Calculated properties

B-doped layered hexagonal GaN (25% of cation sites, layers held flat), stress-free, one quasi-random Ga36B12N48 cell by r²SCAN (remark: not checked against measurements) => energy relative to the wurtzite phase 326.4 meV per formula unit
Al0.67Sc0.33N in the flat-layer P6_3/mmc-type hexagonal structure (planarity imposed), cation sites 18.8% occupied by Ge and 6.25% vacant for charge neutrality, stress-free, one quasi-random Al20Sc16Ge9N48 cell by HSE06 on r2SCAN+rVV10 geometries (remark: not checked against measurements) => energy relative to the wurtzite phase 120.8 meV per formula unit
Dy-doped layered hexagonal GaN (33.3% of cation sites, layers held flat), stress-free, one quasi-random Ga32Dy16N48 cell by LDA (remark: not checked against measurements) => energy relative to the wurtzite phase 246.9 meV per formula unit
cubic zinc-blende GaN with 8.33% of the cations substituted by Mg and 8.33% by Ti, stress-free, one quasi-random Ga40Mg4Ti4N48 cell by r2SCAN+rVV10 (remark: not checked against measurements) => energy relative to the wurtzite phase 8.0 meV per formula unit